DFT results

| Formula | Symmetry | Case | Functional | Remark | Surface energy γ [J/m^2] |
|---|---|---|---|---|---|
| manganese tantalum oxide Mn3Ta2O8 | #88 | (100) surface plane | r2SCAN | perhaps lowered by a distortion | 0.93 |
| tantalum niobium boride Ta2NbB2 | #127 | (211) surface plane | r2SCAN | - | 3.28 |
| niobium vanadium boride NbVB2 | #38 | (113) surface plane | r2SCAN | - | 3.51 |
| NiAs-type VTe(10-10) slab | - | - | r2SCAN | - | 0.83 |
| platinum gallium vanadium telluride PtGa2V2Te7 | #156 | (0001) surface plane | r2SCAN+D4 | - | 0.13 |
| skutterudite Ge3Ir2Se3(10-11) slab | - | - | r2SCAN+rVV10 | may be polar | 1.21 |
| tapiolite-(Mn) (MnTa2O6) | - | (110) surface plane | r2SCAN+U | - | 0.96 |
| CaRhIr intermetallic | #63 | (011) surface plane | r2SCAN | - | 1.58 |
| Li4Al8Nb3VN16(10-3) slab | #4 | - | r2SCAN | perhaps lowered by a distortion | 1.80 |
| orthorhombic NiGe | Pnma | (101) surface, no spin | r2SCAN | - | 1.50 |
| Pd2In2Ga intermetallic | #164 | (01-11) surface plane | r2SCAN | - | 0.99 |
| Bi2O2Te(116) slab | #139 | - | r2SCAN+rVV10 | - | 0.61 |